DFT results

The vacancy-H pair (V_Ga–H_i) in wurtzite gallium mononitride (P63mc) (charge -1, spin 1/2, about C1 symmetry, nucleus: Ga with 4 N at 1.93 to 1.96 Å, 1.93 Å from the atom with the most spin) was studied in HSE06 hybrid DFT, where its quadrupole coupling eQVzz/h of ⁶⁹Ga equals 13.6 MHz, its field-gradient asymmetry η equals 0.23, its net spin on the atom (in its Voronoi cell) equals -0.005 electrons, its net s spin on the atom (in its PAW sphere) equals -0.006 electrons, its net p spin on the atom (in its PAW sphere) equals -0.012 electrons and its net d spin on the atom (in its PAW sphere) equals 0.009 electrons.